At the r2SCAN meta-GGA level, a Ga atom (neighbours O at 1.81, 1.81, 1.84 and 1.87 Å; nearest metal Zn at 2.81 Å) in amorphous gallium-zinc oxide (1:1 Ga:Zn) (pristine structure from quench run 8) (remark: not checked against measurements; a learned potential made the glass) shows a Ga 1s BE shift (initial state only) vs. mean Ga BE of the defect-free film of -0.11 eV.